Computed values

Within transition-state theory on HSE06-D3(BJ)//r2SCAN+rVV10, the reaction O-HfCl3* + glycol → O-HfCl2(OCH2CH2OH)* + HCl (co-reactant's ligand exchange; following O-H* + HfCl4 → O-HfCl3* + HCl; the grafted Hf is bonded to one O and one OH of the surface) on α-cristobalite SiO₂(101) surface with a single-silanol density of 4.9 nm⁻² (1.63 nm² supercell) (remark: r2SCAN+rVV10 missed its lab check on barriers; a lower path may exist; the products lie above the transition state) is found to have a log10 of the rate of crossing the barrier in s⁻¹ (from the gas at 1 Torr, per free site, 400 °C) of 4.5, a log10 of the rate constant of crossing the barrier in s⁻¹ (from the adsorbed state, 100 °C) of 3.2, a log10 of the rate constant of crossing the barrier in s⁻¹ (from the adsorbed state, 200 °C) of 5.1, a log10 of the rate constant of crossing the barrier in s⁻¹ (from the adsorbed state, 300 °C) of 6.4 and a log10 of the rate constant of crossing the barrier in s⁻¹ (from the adsorbed state, 400 °C) of 7.3.
The reaction SnCl4(g) + H* → SnCl3* + HCl(g) (exchange with a surface group; the two bonds swap partners) at a surface Si atom on H:Si(111) surface (cell area 1.15 nm²) was studied in transition-state theory on HSE06-D3(BJ)//r2SCAN+rVV10 (remark: not checked against measurements; other bonds change too), where its log10 of the rate of crossing the barrier in s⁻¹ (from the gas at 1 Torr, per free site, 400 °C) equals -7.6, its log10 of the rate of crossing the barrier in s⁻¹ (from the gas at 1 Torr, per free site, 600 °C) equals -5.3, its log10 of the rate of crossing the barrier in s⁻¹ (from the gas at 1 Torr, per free site, 800 °C) equals -3.9, its log10 of the rate of crossing the barrier in s⁻¹ (from the gas at 1 Torr, per free site, 1000 °C) equals -2.8, its log10 of the rate constant of crossing the barrier in s⁻¹ (from the adsorbed state, 400 °C) equals 0.2 and its log10 of the rate constant of crossing the barrier in s⁻¹ (from the adsorbed state, 600 °C) equals 3.1.